indium(II) selenide, 2D sheet, uniaxial ε = +1.6% along the shortest lattice translation by GGA-PBEsol -> energy relative to the unstrained cell 1.213 meV/atom, uniaxial stress, positive in tension 0.763 N/m
BaYCrNiO5 (space group P4mm, tetragonal) by PBEsol+DMFT -> largest lasting moment of a d shell in the paramagnet 2.915 μB, largest instantaneous moment of a d shell 3.090 μB